Calculated properties

We ran ωB97M-V//r2SCAN+rVV10 on the etch step *TiF + *O + HF(g) + H2O(g) → *TiF-F + *O-H + H2O(g) (HF splitting its H-F bond over TiF and O, with H2O as the proton's relay) on fluorinated rutile TiO2(110), with 5.2 terminal F and 5.2 bridging F per nm² (1.15 nm² cell) (remark: not checked against measurements; a better way to the gas may need less; sensitive to the slab's thickness; the product is barely a minimum; the surface is metastable, as it has a lower form) and found that its product desorption energy is 0.58 eV. We ran HSE06-D3(BJ)//r2SCAN+rVV10 with a CCSD(T) cluster correction on the etch step (*O)2SiF2 + HF(g) + HF(g) → (*O)SiF3 + *OH + HF(g) (HF breaking the Si-O back bond, with a second HF as the proton's relay; once the site has reacted with 2 HF) on bare siloxane-reconstructed α-quartz SiO2(0001) (1.44 nm² cell) (remark: not checked against measurements; a better way to the gas may need less) and found that its desorption energy of the gas-phase product is 0.30 eV.